Calculated properties

Q: What does optB88-vdW give for In4N2SbAs in Pmm2, #25 (superlattice period 2 + 2)?
A: The volume per atom is 23.8 A^3/atom.

Task: estimate the rev-vdW-DF2 result for a nanosheet of MoSe2 (two monolayers stacked with a 180° twist, selenium above selenium).
Answer: a-axis lattice constant 3.299 Å, mean distance to the closest neighbouring atom 2.538 Å, thickness d from the bottommost to the topmost atom 10.47 Å and vertical separation of the two layer centers 7.112 Å

Q: What does WC give for GdC in Fm-3m, #225 (remark: doubtful)?
A: The D(E) averaged from about 0.4 eV below to about 0.4 eV above E_F is 1.065 states/eV per atom and the spin polarization near the Fermi level is -18.43 %.

Task: estimate the DFT-PBE result for Zn2TeS in P-4m2, #115.
Answer: harmonic average of the effective mass of holes over crystal directions 0.230 m_e

Task: estimate the DFT-PBEsol result for NbTaSrLi2O7 in I4mm, #107 (superlattice period 1 + 1).
Answer: electron band mass 0.42 m_e

Task: estimate the PET-MAD-S 1.6 (machine-learned potential) result for InScY2N4 in R-3m, #166 (superlattice period 1 + 1).
Answer: volume per atom 13.3 A^3/atom

Q: What does SevenNet-0 (machine-learned potential) give for RuTiSr2O6 in P4/mmm, #123?
A: The ΔE_f is -2.49 eV/atom.

Task: estimate the DFT-PBE result for MoReW2Se8 in P-6m2, #187 (superlattice period 1 + 1).
Answer: D(E) averaged from about 0.4 eV below to about 0.4 eV above E_F 0.253 states/eV per atom, spin polarization near the Fermi level 13.57 % and largest local spin magnetic moment μ_spin 0.305 μB

Q: What does DFT (LDA) give for K2BrI in C2/m, #12?
A: The ΔE_f is -1.88 eV/atom.

Task: estimate the MACE-MPA-0+D3(BJ) (machine-learned potential) result for CuSrBaO2Br in R3m, #160 (superlattice period 1 + 1).
Answer: G_Hill 15.24 GPa, polycrystalline Young's modulus (Hill) 40.97 GPa, frequency of the highest optical mode at Γ in the computed cell 632.0 1/cm, Poisson's ratio (Voigt–Reuss–Hill average) 0.344, polycrystalline P-wave velocity 3.738 km/s and polycrystalline shear wave velocity 1.823 km/s

Task: estimate the LDA+U result for V2Cs2I3Br3 in P-6m2, #187 (superlattice period 1 + 1).
Answer: net magnetic moment μ 0.60 μB/atom

Q: What does DFT-PBEsol give for Ni2PtRuSi2Ge2 in P1, #1 (superlattice period 2 + 2)?
A: The average bond length from Si to its 6 closest atoms is 2.396 Å.

Q: What does DFT-PBEsol give for Ag2Cu4SnAu in P3m1 (1 + 1 superlattice)?
A: The volume per atom is 15.4 A^3/atom.

Q: What does optB86b-vdW give for AlInO3 in Cm, #8 (remark: doubtful: it includes the strain energy of another functional's geometry)?
A: The ΔE_f is -2.37 eV/atom.

Task: estimate the PET-OMat-S (machine-learned potential) result for Cu4PtNiCo2 in P4mm, #99 (superlattice period 1 + 1).
Answer: stiffness matrix element C44 101.6 GPa, Poisson's ratio (Voigt–Reuss–Hill average) 0.317, polycrystalline P-wave velocity 4.920 km/s, polycrystalline shear wave velocity 2.546 km/s and θ_D from elastic constants 370.3 K

Q: What does DFT-r2SCAN give for a nanosheet of InS?
A: The electron affinity χ is 4.33 eV.